Computed values

[r2SCAN+rVV10] initially pristine (10-10) surface of β-Si3N4 in which 3.0 nitrogen atoms per nm² have each been exchanged for 3 Br, 1.32 nm² supercell (remark: a rebuilt layer, which a real surface needn't reach; from a provisional projection; this coverage is unstable against its neighbours, or a lower structure was missed): mean Br-Si ICOHP (added Br bonded to 1 Si) = -7.08 eV, mean Br-Si bond order ICOBI (added Br bonded to 1 Si) = 0.94